Simulation summary

1. BaSi7P10 (space group P1): r²SCAN volumetric mass density 2.87 g cm⁻³, formation energy with respect to competing phases -41 meV/atom, cohesion energy 4.18 eV per atom
2. YZr4Pb3Se (space group Cmcm): r²SCAN volumetric mass density 9.18 g cm⁻³, formation energy with respect to competing phases 7 meV/atom, cohesion energy 4.96 eV per atom, total density of states (TDOS) at EF 0.48 per eV per atom
3. Ba2NiTeO6 (space group R-3m): GGA-PBE volumetric mass density 6.43 g cm⁻³, formation energy with respect to competing phases 20 meV/atom, cohesion energy 4.76 eV per atom
4. TbHO (space group Pnma): GGA-PBE volumetric mass density 7.80 g cm⁻³, formation energy with respect to competing phases 38 meV/atom
5. Th7Ge3 (space group P63mc): LDA volumetric mass density 11.30 g cm⁻³, total density of states (TDOS) at EF 1.29 per eV per atom
6. LuYAl2O6 (space group Pmn21): r²SCAN volumetric mass density 6.84 g cm⁻³, formation energy with respect to competing phases 9 meV/atom, cohesion energy 6.89 eV per atom
7. TiTaS4 (space group C2/m): r²SCAN+rVV10 volumetric mass density 5.10 g cm⁻³, formation energy with respect to competing phases 1 meV/atom, cohesion energy 5.63 eV per atom, total density of states (TDOS) at EF 0.37 per eV per atom
8. Ti3O (space group I4/mmm): r²SCAN volumetric mass density 4.90 g cm⁻³, formation energy with respect to competing phases 109 meV/atom, cohesion energy 5.65 eV per atom, total density of states (TDOS) at EF 0.48 per eV per atom
9. Na2PdP (space group R3m): GGA-PBEsol volumetric mass density 3.97 g cm⁻³, total density of states (TDOS) at EF 0.37 per eV per atom
10. Cs2YF6 (space group Fm-3m): r²SCAN volumetric mass density 3.92 g cm⁻³, formation energy with respect to competing phases 183 meV/atom, cohesion energy 4.35 eV per atom, total density of states (TDOS) at EF 1.36 per eV per atom
11. MnCoGe (space group P4/nmm): GGA-PBE volumetric mass density 7.63 g cm⁻³, formation energy with respect to competing phases 59 meV/atom, cohesion energy 4.35 eV per atom, total density of states (TDOS) at EF 0.39 per eV per atom
12. PdICl (space group P21/c): r²SCAN+rVV10 volumetric mass density 5.49 g cm⁻³, formation energy with respect to competing phases 15 meV/atom, cohesion energy 2.88 eV per atom
13. CeCoAl (space group Cmcm): GGA-PBE volumetric mass density 6.04 g cm⁻³, formation energy with respect to competing phases 151 meV/atom, cohesion energy 4.64 eV per atom, total density of states (TDOS) at EF 1.52 per eV per atom
14. elpasolite Rb2NaGdF6: GGA-PBE volumetric mass density 4.12 g cm⁻³, formation energy with respect to competing phases 0 meV/atom, cohesion energy 4.60 eV per atom
15. La5NiSn2 (space group Fmmm): r²SCAN volumetric mass density 6.54 g cm⁻³, cohesion energy 4.45 eV per atom, total density of states (TDOS) at EF 0.699 per eV per atom
16. Cu2CoSiO5 (space group C2/m): r²SCAN+U volumetric mass density 4.75 g cm⁻³, formation energy with respect to competing phases 32 meV/atom
17. Al3RhO6 (space group R32): r²SCAN+rVV10 volumetric mass density 5.18 g cm⁻³, cohesion energy 6.13 eV per atom
18. LuTiSi (space group P4/nmm): GGA-PBE volumetric mass density 7.11 g cm⁻³, formation energy with respect to competing phases -8 meV/atom, cohesion energy 5.34 eV per atom, total density of states (TDOS) at EF 0.82 per eV per atom
19. NaMn3O6H2 (space group C2/m): r²SCAN volumetric mass density 4.13 g cm⁻³, formation energy with respect to competing phases 26 meV/atom, cohesion energy 4.51 eV per atom
20. Ca2C (space group Fm-3m): r²SCAN volumetric mass density 2.50 g cm⁻³, cohesion energy 3.70 eV per atom
21. Ni2Al2Si (space group P-3m1): LDA volumetric mass density 5.28 g cm⁻³, total density of states (TDOS) at EF 0.24 per eV per atom
22. SBrCl3 (space group I-43m): r²SCAN+D4 volumetric mass density 2.54 g cm⁻³, formation energy with respect to competing phases 31 meV/atom
23. MgCd2TeS2 (space group I-4m2): r²SCAN volumetric mass density 4.46 g cm⁻³, formation energy with respect to competing phases 51 meV/atom, cohesion energy 2.97 eV per atom
24. NiFeO(AsO4) (space group Pnma): r²SCAN+U volumetric mass density 4.82 g cm⁻³, formation energy with respect to competing phases 12 meV/atom